SrMg₄Ag₂ in No. 136, (100) surface, half a layer of Sr termination above Mg; r2SCAN; mean of the two principal surface stresses (tension positive) 0.2 N/m
angelellite (Fe4O3(AsO4)2) in P-1, (10-2) surface, ending in O over O; r2SCAN+U; surface relaxation Δz of the outer O atoms (relative to the slab center, outward positive) -0.34 Å
Ca₂Ge in No. 225, Ca self-interstitial; r2SCAN with HSE06 band edges (remark: further charges may be stable); (+2/+1) charge transition level above the VBM 0.93 eV; (+2/+1) charge transition level below the CBM 0.10 eV; (+1/0) charge transition level above the VBM 1.01 eV; (+1/0) charge transition level below the CBM 0.02 eV
trirutile ZnSb₂O₆, small electron polaron; r2SCAN (remark: no self-trapped carrier was found); self-trapping energy EST 0.00 eV